Computed values

| crystal | case | theory | result |
|---|---|---|---|
| the first transition state in the aqueous cleavage of the Si-O bond of Si(OSiH3)(OH)2-OSiH3 (a cluster model of SiO2) by acid hydrolysis with H3O⁺ | 1 further explicit water, etchant at 1 mol/L, associative path; at this point: Si-O forms and H transfer | ωB97M-V/SMD//B3LYP-D4 | Wiberg bond index of the Si–O bond to the leaving group 0.50; IAO charge on the central Si atom 1.91 e; intrinsic atomic orbital (IAO) charge of the departing oxygen -0.89 e; Wiberg bond order (WBO) of the forming silicon–oxygen bond 0.27 |
| second intermediate in the aqueous cleavage of the Si-O bond of Si(NH2)3-OSiH3 (a cluster model of silicon oxynitride) by HF with HCl | 3 further explicit waters, etchant at 1 mol/L, its parts already together, associative path; at this point: adduct | ωB97M-V/SMD//B3LYP-D4 | Wiberg bond index of the Si–O bond to the leaving group 0.61; IAO charge on the central Si atom 1.80 e; intrinsic atomic orbital (IAO) charge of the departing oxygen -1.03 e; Wiberg bond index of the newly formed Si–F bond 0.49 |
| first intermediate in the aqueous cleavage of the Si-O bond of Si(NH2)3-OSiH3 (a cluster model of silicon oxynitride) by water (helped by NH3) | 3 further explicit waters, etchant at 1 mol/L, associative path; at this point: adduct | ωB97M-V/SMD//B3LYP-D4 | Wiberg bond index of the Si–O bond to the leaving group 0.52; IAO charge on the central Si atom 1.74 e; intrinsic atomic orbital (IAO) charge of the departing oxygen -1.04 e |
| second transition state in the aqueous cleavage of the Si-O bond of Si(NH2)(OH)2-OSiH3 (a cluster model of silicon oxynitride) by H2PO4⁻ | 3 further explicit waters, etchant at 1 mol/L, associative path; at this point: Si-O breaks and H transfer | ωB97M-V/SMD//B3LYP-D4 | Wiberg bond index of the Si–O bond to the leaving group 0.24; IAO charge on the central Si atom 1.88 e; intrinsic atomic orbital (IAO) charge of the departing oxygen -0.88 e |